Task: estimate the r2SCAN+rVV10 result for Ba2GeTe5 (Cm).
Answer: elastic constant (C11) 39.5 GPa, elastic constant (C12) 17.7 GPa, elastic constant (C13) 13.0 GPa, elastic constant (C22) 64.9 GPa, elastic constant (C23) 11.8 GPa and elastic constant (C33) 50.0 GPa

Q: What does r2SCAN+rVV10 give for ordered Sn0.5Ge0.5Te (Pnma) (remark: elastically unstable)?
A: The elastic constant (C44) is -11.3 GPa, the elastic constant (C55) is -5.1 GPa and the elastic constant (C66) is 14.9 GPa.

Task: estimate the r2SCAN result for Co4FeHf (F-43m).
Answer: elastic constant (C11) 250 GPa, elastic constant (C12) 160 GPa and elastic constant (C44) 110 GPa

Q: What does r2SCAN+rVV10 give for Lu2Te3 (Fddd)?
A: The elastic constant (C11) is 65.4 GPa, the elastic constant (C12) is 17.0 GPa, the elastic constant (C13) is 25.7 GPa, the elastic constant (C22) is 90.4 GPa, the elastic constant (C23) is 13.8 GPa and the elastic constant (C33) is 79.4 GPa.